Calculated properties

Si(100)-(2×1), with one H on each dimer atom, C atom (in C5H13AlO; bonded to 3 H and C; one of 2 alike) of reacted AlMe2(OiPr) (inserted into a surface Si-Si bond), coverage 0.85 per nm² by PBEsol ΔSCF on r2SCAN+rVV10 geometries (remark: not checked against measurements; other products may be lower) -> C 1s binding energy shift relative to C bonded to 3 H and C in gas-phase AlMe2(OiPr) -0.47 eV
hydroxylated monoclinic HfO$_2$($\bar{1}$11) slab carrying 2.3 terminal OH groups, 2.3 bridging OH groups and 2.3 H$_2$O molecules per square nanometer of surface, C atom (in C2H3O2; bonded to 3 H and C) of reacted acetic acid (split into C2H3O2 (on Hf) and H (on O)), coverage = 0.76/nm2 by HSE06 ΔSCF on r2SCAN+rVV10 geometries (remark: not checked against measurements; other products may be lower) -> C 1s XPS chemical shift referenced to the C atom bonded to C and 3 H in the free AcOH molecule -1.31 eV